{"compound": "amorphous InGaZnO4 generated with a cooling rate of 270 K/ps", "system": "O atom (bonded to 1 In, 1 Ga and 2 Zn at 1.91 to 2.37 Å), pristine, quenched model 4", "method": "LAK on r2SCAN geometries", "remark": "such values missed their lab check; a learned potential made the glass", "quadrupole coupling C_Q of ¹⁷O [MHz]": 4.89}